First-principles data

a free-standing (001) film of 6 cation layers cut from antipolar orthorhombic (Pbca) ZrO2, indexed on a 10.1 × 5.3 × 5.1 Å cell, bare, doped with 1 Al for Zr and 1 interstitial H per 53 Å² cell, dopants in the outermost cation layer
functional: r2SCAN+rVV10
remark: not checked against measurements; the k-mesh can miss a band edge
ionization energy of the surface near the dopants: 6.92 eV
far-side ionization potential (IP): 6.91 eV
electron affinity (EA) at the face closest to the dopants: 3.11 eV
EA (far face): 3.11 eV
calculated electronic band gap (counting any surface states): 3.80 eV

a free-standing (101) film of 6 cation layers cut from tetragonal (P42/nmc) ZrO2, indexed on a 3.6 × 3.6 × 5.2 Å cell, bare, doped with 1 Sn for Zr per 45 Å² cell, dopants in the second cation layer
functional: r2SCAN+rVV10
remark: not checked against measurements; the k-mesh can miss a band edge
ionization energy of the surface near the dopants: 7.14 eV
far-side ionization potential (IP): 7.13 eV
electron affinity (EA) at the face closest to the dopants: 2.92 eV
EA (far face): 2.90 eV
calculated electronic band gap (counting any surface states): 4.22 eV